Calculated properties

1. AlMe2Cl adsorbed on α-cristobalite SiO2(101) with 4.9 Si-H per nm², molecular adsorbate, areal density 0.61 nm⁻²: CCSD(T)-corrected RPA+rSE//r2SCAN+rVV10 (remark: not checked against measurements; counts from the monomer, though the vapour can be largely dimers) adsorption energy (negative if bound) -0.62 eV
2. bixbyite In2O3 (space group Ia-3), P on In's site, on the 24d site with 6 O neighbours at a mean 2.19 Å, with the pure elements as reservoirs: rev-vdW-DF2 with HSE06 band edges (remark: not checked against measurements) formation energy with Fermi level in mid gap -2.41 eV, most stable charge with Fermi level in mid gap 2 e
3. homogeneous gas reaction InCl₃ + SiCl₃ → InCl₂ + SiCl₄ (abstraction route): ωB97M-V//ωB97X-D3(BJ) reaction enthalpy at 298 K -103.8 kJ/mol, Gibbs energy of reaction at 100 °C and 1 bar -99.2 kJ/mol, Gibbs energy of reaction at 200 °C and 1 bar -98.3 kJ/mol, Gibbs energy of reaction at 300 °C and 1 bar -97.4 kJ/mol, Gibbs energy of reaction at 400 °C and 1 bar -96.5 kJ/mol
4. Mo3Si (space group Pm-3n), (110) surface, outer planes as cut: Si2/Mo2/Mo2/Mo2 at depths of 0.0/0.9/1.7/2.6 Å: RPBE//rev-vdW-DF2 (remark: not checked against measurements) work function 4.47 eV
5. heterostructure of monolayer WS₂ on polar monolayer CuInP₂S₆, 2×2 stacked on 1×1, lattice mismatch accommodated by straining the polar layer, polarized away from WS₂ with its Cu on the far side: r2SCAN+rVV10 (remark: not checked against measurements) valence band maximum relative to the vacuum above (at Γ in the supercell's folded zone) -5.923 eV, share of the valence band maximum on layer 1 from the bottom 6 %, share of the valence band maximum on layer 2 from the bottom 94 %, conduction band minimum relative to the vacuum above (at Γ in the supercell's folded zone) -5.035 eV, share of the conduction band minimum on layer 1 from the bottom 96 %, share of the conduction band minimum on layer 2 from the bottom 4 %
6. Al2Y (space group Fd-3m), Y on Al's site paired with interstitial Al, lowest such form found: r2SCAN + dilute-defect thermodynamics (remark: not checked against measurements) effective (Arrhenius) formation energy at 300 °C (stoichiometric crystal) 5.09 eV, effective (Arrhenius) formation energy at 300 °C (0.2 at.% excess Al) 6.27 eV, effective (Arrhenius) formation energy at 300 °C (0.2 at.% excess Y) 3.68 eV
7. the aqueous conversion of [Cu(C3H6NO2)(H2O)4]⁺ (octahedral, doublet, ligand bound by 1 amine N and 1 carboxyl O) to [Cu(C3H6NO2)(H2O)2]⁺ (square planar, doublet, ligand bound by 1 amine N and 1 carboxyl O), balanced by liquid water; ligand, in any protonation state: β-alaninate: PBE0-D3(BJ)/SMD//B3LYP-D4 with no outer waters (remark: not checked against measurements) standard Gibbs energy change at 25 °C 7.3 kJ/mol
8. amorphous indium gallium oxide with an atomic In:Ga ratio of 3:1, In atom (bonded to 6 O at 2.08 to 2.51 Å), defect-free, melt-quenched sample 4: r2SCAN with semicore states (remark: such values missed their lab check, which had only other elements; a learned potential made the glass) quadrupole coupling C_Q of ¹¹⁵In -165 MHz